Sr2MgIr4Sb3 (P-4m2), Pb incorporated on the Sb sublattice (5-fold site), on 1 of 12 sublattice sites by r2SCAN+SOC (remark: doubtful: it includes the strain energy of another functional's geometry) => substitutional energy 1.13 eV